Computed values

| formula | system | theory | remark | result |
|---|---|---|---|---|
| amorphous In-Ga-Zn oxide (In:Ga:Zn = 2:1:1) | O atom (bonded to 1 Ga and 2 Zn; to 1 Ga and 3 Zn without the defect; 2.74 Å from the defect) at an O vacancy (charge 0; the missing O was bonded to 1 Ga and 2 Zn; nearest metals Ga at 1.6 Å, Zn at 1.6 Å, Zn at 2.8 Å, Zn at 3.0 Å and Zn at 3.3 Å) | LAK on r²SCAN geometries | such values missed their lab check; a learned potential made the glass | NQCC C_Q for ¹⁷O 4.22 MHz |
| amorphous 4:2:3 indium-gallium-zinc oxide | O atom (bonded to 1 In and 2 Zn; to 2 In and 2 Zn without the defect; 2.71 Å from the defect) at an O vacancy holding one H (charge -1; as H on metal; the missing O was bonded to 3 In and 1 Zn; nearest metals In at 1.9 Å, In at 2.2 Å, In at 2.2 Å, In at 2.4 Å and Zn at 2.9 Å) | HSE06 on r²SCAN geometries | such values missed their lab check; a learned potential made the glass; it may ionize in a larger cell; metals trap two of the electrons, and in HSE06 such forms are almost never as stable as charge +1 | NQCC C_Q for ¹⁷O 4.01 MHz |
| amorphous In-Ga-Zn oxide (In:Ga:Zn = 1:1:2) | O atom (bonded to 2 In, 1 Ga and 1 Zn at 2.00 to 2.28 Å), defect-free, quenched sample 6 | LAK on r²SCAN geometries | such values missed their lab check; a learned potential made the glass | NQCC C_Q for ¹⁷O 2.31 MHz |
| amorphous InGaO_x (In/Ga = 2/1) | O atom (bonded to 3 In and 1 Ga at 1.87 to 2.64 Å), non-defective cell, melt-quench realization 2 | DFT-r2SCAN | such values missed their lab check; a learned potential made the glass | NQCC C_Q for ¹⁷O 3.25 MHz; η_Q 0.71 |